First-principles data

formula, space group, system, method, result, lab value
trigonal TlCsI2, "P-3m1, no. 164", -, DFT (PBE), average volume per atom 52 Å³/atom, -
ZrO2, P42/nmc, "neutral Li interstitial, 24-atom cell", r2SCAN+rVV10, calculated largest Eg near the Fermi energy 4.351 eV; calculated HOMO-LUMO gap 0.000 eV, "undoped ZrO2 (tetragonal, P42/nmc): band gap 5.8 eV"